crystal & space group & functional & remark & maximum zone-center phonon frequency (no LO-TO splitting) [1/cm] \\
\hline
Li2SbNbO6 & R-3 & vdW-DF-C09 & without LO-TO splitting & 804 \\